DFT results

When a Cl atom (bonded to Cu of the surface) of the adsorbed product of the step HfCl4 → HfCl3* + Cl* on clean Cu₂O(111) (coverage 0.81 per nm²) is calculated with r²SCAN ΔSCF on r²SCAN+rVV10 geometries (remark: not checked against measurements; another termination may be more stable; the surface is metastable, as it has a lower form; the product may have lower forms; less sure, as electrons probably drifted into a level that the hole pulls down), the core-level Cl 2p3/2 binding-energy shift (relative to Cl bonded to Hf in gaseous HfCl4) is -3.69 eV and the final-state (screening) part of the Cl 2p3/2 shift (relative to Cl bonded to Hf in gaseous HfCl4) is -1.99 eV.
When a C–H defect pair (C_O–Hᵢ) in HfO₂ [Pca2₁] (charge -1, at a 4-fold site of O, C1 symmetry, local vibrational mode: the highest of 3, mainly a stretch of C-H) is calculated with PBEsol at r²SCAN's lattice, the harmonic wavenumber is 2813 cm-1.
When the displacement of 2 H₂O from [Mn(NH₃)(H₂O)₆]²⁺(aq) by NH₃(aq) to form [Mn(NH₃)₂(H₂O)₄]²⁺(aq) is calculated with ωB97M-V/SMD//B3LYP-D4 with no outer waters (remark: this method missed its lab check; the method's mean absolute error on like measurements is 8.1 log units), the log10 of the binding constant at 25 °C is 7.7 and the standard Gibbs energy of reaction at 25 °C is -43.8 kJ/mol.
We ran PBE0-D3(BJ)//ωB97X-D3(BJ) on the gas-phase ion-pair formation e⁻ + SiCl(OEt) → Si(OEt)⁺ + Cl⁻ + e⁻ (remark: not checked against measurements) and found that its thermochemical threshold energy at 0 K is 7.31 eV.
When a Si–O defect pair (Si_In–Oᵢ) in bixbyite In₂O₃ [Ia-3] (charge 0, spin 1/2, on the In site with 6 O at a mean 2.19 Å, about C1 symmetry, nucleus: O with 4 In at 2.14 to 2.28 Å, 2.6 Å from the atom with the most spin) is calculated with HSE06 hybrid DFT (remark: this charge is never the stable one), the isotropic ¹⁷O hyperfine coupling a is -8.52 MHz, the axial ¹⁷O hyperfine coupling b (A∥ = a + 2b) is -5.20 MHz, the quadrupole coupling eQVzz/h of ¹⁷O is 2.06 MHz, the field-gradient asymmetry η is 0.40, the net spin on the atom (in its Voronoi cell) is 0.027 electrons and the net s spin on the atom (in its PAW sphere) is 0.001 electrons.
When the reaction O-H* + ZrCp(NMe2)3 → O-Zr(C5H5)(NMe2)2* + HNMe2 (first ligand exchange) on hydroxylated monoclinic ZrO2(-111), with 4.5 bridging OH per nm² (1.33 nm² cell) is calculated with HSE06-D3(BJ)//r²SCAN+rVV10 (remark: not checked against measurements), the reaction energy (from the separated reactants to the separated products) is -2.46 eV, the reaction energy (from the separated reactants to the separated products, at the best site found) is -3.24 eV, the reaction energy (from the separated reactants to the adsorbed products, before desorption) is -2.77 eV and the desorption energy of the gaseous product is 0.32 eV.
We ran RPBE on r²SCAN+rVV10 geometries on K single atom on suspended monolayer h-BN with a single V_B defect (remark: the same calculation in r2SCAN+rVV10 missed its lab check) and found that its binding energy (at its deepest site, against the free atom, positive if bound) is 3.76 eV, its energy relative to the free atom (at the transition state for passing through) is 1.68 eV, its energy relative to an adatom on the pristine sheet (at its deepest site) is -3.84 eV and its energy relative to an adatom on the pristine sheet (at the transition state for passing through) is 1.60 eV.
We ran r2SCAN meta-GGA on Mg on Ga's site in beta-Ga2O3 [C2/m] (octahedral Ga site, charge -1) and found that its distance from Mg to O (the nearest O) is 1.99 Å, its stretching force constant between Mg and O (the nearest O) is 4.9 eV/Å², its distance from Mg to O (the 2nd to 3rd nearest O) is 2.03 Å, its stretching force constant between Mg and O (the 2nd to 3rd nearest O) is 3.9 eV/Å², its distance from Mg to O (the 4th nearest O) is 2.08 Å and its stretching force constant between Mg and O (the 4th nearest O) is 2.5 eV/Å².
We ran r2SCAN meta-GGA on Ru_Al at the Σ5 (310)[001] STGB of CsCl-type RhAl (substituting on the most open Al site, one solute atom per 0.84 nm²) (remark: not checked against measurements; a lower, rearranged form isn't counted) and found that its segregation energy from a substitutional site in bulk RhAl (negative if bound) is -1.19 eV.
We ran LC-ωPBE-D3(BJ)/SMD//B3LYP-D4 on the aqueous oxidation of the Ge-Si bond of Ge(GeH3)2(OH)-SiH3 (a cluster model of SiGe) by HO2⁻ (3 further explicit waters, etchant at 1 mol/L, multistep oxidation) (remark: this method missed its lab check; the change with temperature is unreliable; a lower path may exist; ωB97M-V's barriers for Ge and SiGe are far above those from measured etch rates) and found that its log10 of the Eyring rate per bond in s⁻¹ (80 °C, 1 mol/L of etchant) is 3.3.
We ran scalar-relativistic PBE0 on an isolated neutral Li–Ar atom pair (lowest electronic state found, relative to the separate atoms) (remark: not checked against measurements) and found that its interaction energy (0.25 Å apart) is 909.5 eV, its interaction energy (0.3 Å apart) is 631.9 eV, its interaction energy (0.35 Å apart) is 448.6 eV, its interaction energy (0.4 Å apart) is 324.7 eV, its interaction energy (0.45 Å apart) is 239.8 eV and its interaction energy (0.5 Å apart) is 181.2 eV.
When the reaction Al* + F* + Hhfac(g) → Al(hfac)* + HF(g) at a top Al atom (originally bonded to 2 O and 2 F) on amorphous Al₂O₃ with 7.2 F/nm² (1.11 nm² cell) is calculated with r²SCAN+rVV10 (remark: not checked against measurements; one patch of a glass that a learned potential made; the surface is metastable, as it has a lower form), the reaction energy of the ligand's uptake is -0.64 eV.
We ran rev-vdW-DF2 on the reaction Pt(CH2)(CH3)2(Cp)* → Pt(CH3)2(Cp)* + CH2* on Si-terminated PtSi(011) (axes b < a < c) (remark: this method missed its lab check) and found that its activation barrier from the adsorbed reactant is 1.11 eV.
We ran r²SCAN+rVV10 on rescaled rev-vdW-DF2 geometries on Ag in place of one Ru atom 2.1 Å below the Ru(0001) surface (remark: the same calculation in rev-vdW-DF2 missed its lab check on pure metals) and found that its substitution energy (Ag taken from solid Ag, Ru returned to solid Ru) is 2.06 eV and its segregation energy (from the like site 4.2 Å deep, negative if this site is favored) is 0.30 eV.
We ran GGA-PBEsol on hcp Ti (11-22)[1-100] symmetric tilt grain boundary (remark: not checked against measurements; the work of separation may be too high; may depend on the cell's size; the boundary is a wide layer) and found that its work of separation is 4.45 J/m².
We ran scalar-relativistic r²SCAN on an isolated neutral Cl–Ti atom pair (lowest electronic state found) and found that its highest occupied orbital energy (0.5 Å apart) is -4.08 eV, its highest occupied orbital energy (0.6 Å apart) is -4.55 eV, its highest occupied orbital energy (0.7 Å apart) is -4.83 eV, its highest occupied orbital energy (0.8 Å apart) is -5.13 eV, its highest occupied orbital energy (0.9 Å apart) is -4.45 eV and its highest occupied orbital energy (1 Å apart) is -3.99 eV.
We ran a collision-limit estimate on ωB97M(2)//PBE0-D3(BJ) on the gas-phase reaction Ga(tBu)3 → Ga(tBu)2 + tBu (remark: not checked against measurements) and found that its log10 of an upper bound on the high-pressure rate constant in s⁻¹ (200 °C) is -7.1, its log10 of an upper bound on the high-pressure rate constant in s⁻¹ (300 °C) is -2.2 and its log10 of an upper bound on the high-pressure rate constant in s⁻¹ (400 °C) is 1.3.
We ran r²SCAN-D4/SMD//B3LYP-D4 on the aqueous reaction Si(NH2)3(NHSi(OH)3) + H3PO4 → Si(NH2)3(OP(O)(OH)2) + Si(OH)3(NH2) (undissociated molecules at 1 mol/L in pure water, no explicit solvent) (remark: checked against only a few measurements) and found that its Gibbs energy of reaction at 25 °C is -75.7 kJ/mol.
We ran HSE06 (relaxed in HSE06) on F on O's site in amorphous In-Ga-Zn oxide (In:Ga:Zn = 1:3:6) (at an O site originally bonded to Ga at 1.87 Å, Zn at 1.97 Å, Zn at 2.05 Å, Zn at 2.05 Å, Fermi level at the conduction band minimum, against ½F2 and ½O2) (remark: a learned potential made the glass; not checked against measurements; one site in one model; includes a lasting rearrangement of the glass) and found that its formation energy (charge +1) is -0.59 eV.
When gaseous Ru(C6H6)(C4H6) (name: (benzene)(butadiene)ruthenium) is calculated with ωB97M-V without VV10//ωB97X-D3(BJ), the dipole moment is 2.37 D.
When one Cl atom captured by the Al monovacancy in IrAl [Pm-3m] (Cl next to 8 Ir and 6 Al) is calculated with r2SCAN meta-GGA (remark: the real crystal is probably full of vacancies, unlike this ideal one), the shortest Cl-Ir distance is 2.72 Å, the shortest Cl-Al distance is 2.97 Å and the distance of Cl from the nearest ideal Al site (a vacated one) is 0.00 Å.
We ran ωB97M-V//r²SCAN+rVV10 on the reaction O-H* + MoOF4 → O-MoOF3* + HF at a full inhibitor layer of acetic acid (bound by AcOH + OH* → C2H3O2* + H2O; 3.4 per nm²), less one molecule per cell, on a-SiO₂ (4.1 OH/nm²) (1.45 nm² cell) (remark: not checked against measurements; one patch of a glass that a learned potential made; the slab has a lower form) and found that its transition-state energy (relative to the separated reactants) is 0.15 eV, its activation barrier (from the adsorbed state) is 1.21 eV, its shift of the transition-state energy by the inhibitor (inhibited less uninhibited surface, each at its best site) is 0.58 eV, its reaction energy (from the separated reactants to the adsorbed products) is -0.74 eV and its reaction energy (from the separated reactants to the separated products) is -0.04 eV.
When a Si atom (bonded to 3 O at 1.64 to 1.65 Å and 1 Si at 2.42 Å; 1.5 Å from the defect's centre; 1.3 Å into the amorphous SiO2 from the interface) at an O vacancy (charge 0; 2.6 Å into the amorphous SiO2 from the interface) in a stack of SiO2 on Si(001) under 1.5% biaxial tension is calculated with PBEsol ΔSCF on HSE06 geometries (remark: atoms' shifts narrowly missed their lab check; one small model of the interface; the frozen core made Si's shifts 12% too large in test molecules; includes this model's interface dipole), the core-level Si 2p binding-energy shift (relative to the mean line inside the Si without the defect) is 2.86 eV, the initial-state part of the Si 2p shift (relative to the mean line inside the Si without the defect) is 1.43 eV and the final-state (screening) part of the Si 2p shift (relative to the mean line inside the Si without the defect) is 1.43 eV.
We ran transition-state theory on optB88-vdW//r²SCAN+rVV10 on the reaction O-H* + MoCl5 → O-MoCl4* + HCl at a full inhibitor layer of trimethoxy(propyl)silane (bound by Si(nPr)(OMe)3 + H* → SiC5H13O2* + CH4O; 1.8 per nm²) on TiN(111) + 1 ML O (next-layer N sites) + 1/3 ML H (on O) (1.62 nm² cell, gas at 10 Pa) (remark: not checked against measurements; each molecule is taken to wait as the bound ion; from a constrained structure, not a true saddle; the adsorbed precursor is ionized, so this holds only at about one per cell; with estimated vibrations) and found that its Arrhenius activation energy of the reaction from the adsorbed state (400 °C) is 0.84 eV and its log10 of the rate constant of the reaction from the adsorbed state in s⁻¹ (400 °C) is 7.1.
When the reaction 1/2 F2(g) → F(surface) on Mo(100) + 1.3 F/nm² (adsorbed on the bare surface) (0.79 nm² cell) is calculated with RPBE//r²SCAN+rVV10 (remark: r2SCAN+rVV10 missed its lab check; a rebuilt layer, which a real surface needn't reach; r2SCAN+rVV10's magnetism here may be an artefact), the mean reaction energy (from zero up to this coverage) is -4.08 eV.
When Si–H scission in Si native oxide by HF(aq) (cluster model: Si(OSiH₃)(SiH₃)₂-H) (3 further explicit waters, etchant at 1 mol/L, associative path) is calculated with ωB97M-V/C-PCM//B3LYP-D4 (remark: this method missed its lab check; the change with temperature is unreliable), the log10 of the Eyring rate per bond in s⁻¹ (80 °C, 1 mol/L of etchant) is -0.7.
When the reaction C6H4N3* + H2 → benzotriazole + H* at a full inhibitor layer of benzotriazole (bound by benzotriazole + NH2* → C6H4N3* + NH3; 3.4 per nm²) on amorphous Si3N4 with 4.3 NH2 and 4.3 NH per nm² (1.16 nm² cell) is calculated with ωB97M-V//r²SCAN+rVV10 (remark: r2SCAN+rVV10 missed its lab check on layers' densities and losses; its edge-sharing tetrahedra may be unusually reactive; one patch of a glass that a learned potential made; the slab has a lower form), the activation barrier (from the adsorbed state) is 2.59 eV, the transition-state energy (relative to the separated reactants) is 2.42 eV, the reaction energy (from the separated reactants to the adsorbed products) is 0.11 eV, the reaction energy (from the separated reactants to the separated products) is 1.32 eV and the desorption energy of the gaseous product is 1.22 eV.
When an interstitial B atom (Bᵢ) in CuAl₂ [I4/mcm] (under 1 bar each of B2H6 and H2, if no compound forms) is calculated with r²SCAN+rVV10 on rescaled r²SCAN geometries (remark: not checked against measurements), the log10 of the solubility in B atoms per host atom (100 °C) is -7.3.
When electron ionization of gaseous Ir(PF₃)₂ with neutral loss of Ir(PF₃) to leave PF₃⁺ and 2 free electrons is calculated with ωB97M-V//ωB97X-D3(BJ) (remark: not checked against measurements), the thermochemical threshold energy at 0 K is 12.75 eV.
When an O atom (bonded to 1 Al at 1.82 Å, 1 Ga at 1.90 Å and 1 In at 2.27 Å; bonded to the added Al; 6.5 Å into the amorphous InGaZnO4 from the interface) at Al on Ga's site with added H (charge +1; 6.1 Å into the amorphous InGaZnO4 from the interface) in a stack of non-crystalline HfO₂ layer over a non-crystalline InGaZnO₄ underlayer is calculated with r²SCAN ΔSCF on HSE06 geometries (remark: atoms' shifts narrowly missed their lab check; one small model of the interface), the core-level O 1s binding-energy shift (relative to the mean line inside the amorphous InGaZnO4 without the defect) is 1.23 eV.
We ran r2SCAN meta-GGA on V_O in TiN(111)/o-Hf₀.₅Zr₀.₅O₂/TiN(111) with 5.6 excess O/nm² (8.9 Å from the electrode's outer plane at interface 1, in the orthorhombic Hf0.5Zr0.5O2, at a site bonded to 2 Hf + 2 Zr, 6.3×10¹³ per cm²) (remark: one site in one model) and found that its number of Bader electrons that the electrode gains from the defect is 0.01 and its shortest distance across the vacancy, Hf-Zr is 3.37 Å.
When a ferroelectric o-phase (Pca21) Hf₀.₅Zr₀.₅O₂ (001) layer between two grounded Mo (110) contacts (8 cation planes thick, ordered alloy, bcc Mo strained to fit the film, abrupt single-domain model, polarization counted from cubic fluorite, polarized from bottom to top, with one O vacancy between cation planes 3 and 4 from the bottom, on a site that is fourfold in the bulk, one per 79 Å², neutral cell, planes counted from the interface that the polarization points away from) is calculated with r²SCAN+rVV10 (remark: not checked against measurements), the density of states at the Fermi level in cation plane 7 is 0.0085 per eV per cation and the density of states at the Fermi level in cation plane 8 is 0.17 per eV per cation.